mercury copper sulfide (Hg2Cu3S5) (R3m, rhombohedral) / DFT-PBEsol / ΔH_f -0.16 eV atom⁻¹
intermetallic LiZrRhPb (F-43m, cubic), in the LiZrRhSn lattice / DFT-PBEsol (remark: without LO-TO splitting) / ω_max(Γ) 388 cm⁻¹
Ta2Nb2CN (P3m1, trigonal), -2% (0001) biaxial strain / PET-MAD-S 1.6 (machine-learned potential) (remark: without LO-TO splitting) / ω_max(Γ) 603 cm⁻¹
hexagonal ZnTiO3, -1.2% (0001) biaxial strain / SG4 / lowest zone-centre optic mode frequency (negative when imaginary) 140.5 cm⁻¹ / ε_∞ (isotropic average) 5.856 / mean long-wavelength refractive index 2.420 / signed birefringence (n_ε − n_ω) -0.215